{"compound": "tetragonal Pb₂ZnO₃", "space_group": "P4mm", "system": "aluminum incorporated on the zinc sublattice (site 1 of 2), 1-in-4 replacement", "method": "rev-vdW-DF2", "substitution energy E_sub [eV]": -1.75}
{"compound": "Ta2O2F3", "space_group": "C2/c", "system": "Sb substituting for Ta, 1 in 8", "method": "PET-OMAD-S (machine-learned potential)", "substitution energy E_sub [eV]": 2.41}
{"compound": "alpha-GeTe", "space_group": "R3m", "system": "antimony incorporated on the tellurium sublattice, +1% biaxial strain in the (0001) plane, 1/16 doping", "method": "PET-MAD-S 1.6 (machine-learned potential)", "substitution energy E_sub [eV]": 0.56}
{"compound": "monoclinic Nb₅C₂N₃", "space_group": "Cm", "system": "hafnium incorporated on the niobium sublattice (site 3 of 5), 1-in-15 replacement", "method": "SevenNet-0 (machine-learned potential)", "substitution energy E_sub [eV]": -0.92}
{"compound": "orthorhombic CdB₄Sn", "space_group": "Pmmm", "system": "aluminum incorporated on the cadmium sublattice, 1-in-4 replacement", "method": "r²SCAN+rVV10", "remark": "doubtful: it includes the strain energy of another functional's geometry", "substitution energy E_sub [eV]": -0.59}
{"compound": "Tl3AsO4", "space_group": "P63", "system": "Sn substituting for As, 1 in 4", "method": "AM05", "remark": "doubtful: it includes the strain energy of another functional's geometry", "substitution energy E_sub [eV]": 2.08}
{"compound": "monoclinic Pt₃SSe₅", "space_group": "Cm", "system": "phosphorus incorporated on the selenium sublattice (site 5 of 5), 1-in-15 replacement", "method": "rev-vdW-DF2", "substitution energy E_sub [eV]": 0.22}
{"compound": "monoclinic GeSi₅", "space_group": "Cm", "system": "arsenic incorporated on the silicon sublattice (site 1 of 10), 1-in-30 replacement", "method": "LAK", "remark": "doubtful: it includes the strain energy of another functional's geometry", "substitution energy E_sub [eV]": 0.57}
{"compound": "monoclinic Ga₃AsP₂", "space_group": "P2₁", "system": "silicon incorporated on the gallium sublattice (site 2 of 3), 1-in-12 replacement", "method": "PET-MAD-S 1.6 (machine-learned potential)", "substitution energy E_sub [eV]": 0.83}
{"compound": "trigonal SnGe₅Si₂", "space_group": "P3m1", "system": "phosphorus incorporated on the silicon sublattice (site 2 of 2), 1-in-8 replacement", "method": "optB86b-vdW", "remark": "doubtful: it includes the strain energy of another functional's geometry", "substitution energy E_sub [eV]": 0.34}
{"compound": "monoclinic WMoS₃Se", "space_group": "Cm", "system": "iron incorporated on the molybdenum sublattice (next to 5 S and 1 Se), 1-in-4 replacement", "method": "r²SCAN+D3(BJ)", "substitution energy E_sub [eV]": 3.14}
{"compound": "γ-InSe", "space_group": "R3m", "system": "cadmium incorporated on the indium sublattice (site 1 of 2), 1-in-14 replacement", "method": "r²SCAN+rVV10", "substitution energy E_sub [eV]": 0.86}
{"compound": "tetragonal LuRu₂Si₂", "space_group": "I4/mmm", "system": "indium incorporated on the silicon sublattice, 1-in-10 replacement", "method": "r²SCAN+rVV10", "substitution energy E_sub [eV]": 2.76}
{"compound": "cubic Ba₂RuTaO₆", "space_group": "Fm-3m", "system": "molybdenum incorporated on the tantalum sublattice, 1-in-4 replacement", "method": "LDA", "remark": "doubtful: it includes the strain energy of another functional's geometry", "substitution energy E_sub [eV]": 2.94}
{"compound": "kesterite Cu₂ZnSnSe₄", "system": "antimony incorporated on the tin sublattice, 1-in-4 replacement", "method": "MACE-MPA-0+D3(BJ) (machine-learned potential)", "substitution energy E_sub [eV]": 1.06}
{"compound": "GeBi2Se4", "space_group": "R3m", "system": "Sb substituting for Ge, 1 in 4", "method": "rev-vdW-DF2", "substitution energy E_sub [eV]": 0.15}
{"compound": "geversite (PtSb₂)", "system": "iridium incorporated on the platinum sublattice, 1-in-8 replacement", "method": "PBEsol", "substitution energy E_sub [eV]": 0.47}
{"compound": "tetragonal Pb₃ZrTi₂O₉", "space_group": "P4mm", "system": "antimony incorporated on the lead sublattice (site 3 of 3), 1-in-6 replacement", "method": "vdW-DF-cx", "remark": "doubtful: it includes the strain energy of another functional's geometry", "substitution energy E_sub [eV]": 1.70}
{"compound": "trigonal WMoSSe₃", "space_group": "P3m1", "system": "tantalum incorporated on the tungsten sublattice (next to 3 S and 3 Se), 1-in-6 replacement", "method": "PET-OMat-S+D3(BJ) (machine-learned potential)", "substitution energy E_sub [eV]": -0.84}
{"compound": "In3PSb2", "space_group": "P3m1", "system": "S substituting for Sb (site 1 of 2), 1 in 8", "method": "PBE+SOC", "substitution energy E_sub [eV]": -0.39}
{"compound": "hexagonal HfZr₂NbN₄", "space_group": "P-6m2", "system": "oxygen incorporated on the nitrogen sublattice (next to 3 Nb and 3 Zr), 1-in-16 replacement", "method": "PBEsol", "substitution energy E_sub [eV]": -1.18}
{"compound": "AgAu7", "space_group": "Fm-3m", "system": "Cu substituting for Au (next to 2 Ag and 10 Au), 1 in 28", "method": "PBE", "substitution energy E_sub [eV]": 0.06}
{"compound": "tetragonal Al₂SbAs", "space_group": "P-4m2", "system": "selenium incorporated on the arsenic sublattice, 1-in-8 replacement", "method": "SevenNet-l3i5 (machine-learned potential)", "substitution energy E_sub [eV]": 0.02}
{"compound": "delta-TiN", "system": "molybdenum incorporated on the titanium sublattice, 1-in-16 replacement", "method": "SevenNet-0 (machine-learned potential)", "substitution energy E_sub [eV]": 3.30}